Simulation summary

| crystal | space group | theory | result |
|---|---|---|---|
| platinum rhodium telluride Pt7Rh2Te8 | R-3m | r²SCAN+rVV10 | calculated density 11.40 g/cm^3; formation energy ΔEcp relative to the most competing phases 47 meV/atom; crystal binding energy relative to isolated atoms 4.69 eV per atom; N(EF) 0.48 per eV per atom |
| Sr2ThC6 | P-1 | r²SCAN+rVV10 | calculated density 4.91 g/cm^3; formation energy ΔEcp relative to the most competing phases 46 meV/atom; crystal binding energy relative to isolated atoms 6.46 eV per atom; N(EF) 0.23 per eV per atom |
| CdI | P-3m1 | r²SCAN+rVV10 | calculated density 5.36 g/cm^3; formation energy ΔEcp relative to the most competing phases 57 meV/atom; crystal binding energy relative to isolated atoms 1.87 eV per atom |
| intermetallic LaRh | Cmcm | DFT-r2SCAN | calculated density 8.51 g/cm^3; formation energy ΔEcp relative to the most competing phases 44 meV/atom; crystal binding energy relative to isolated atoms 5.45 eV per atom; N(EF) 0.33 per eV per atom |